Computed values

## cubic Ba2Cl3F (Pn-3m, #224)
GGA-PBEsol results
average volume per atom: 29.0 A^3/atom

## trigonal MgZnSe2 (P3m1, #156)
PET-MAD-S 1.6+D3(BJ) (machine-learned potential) results
ΔE_f: -1.14 eV atom⁻¹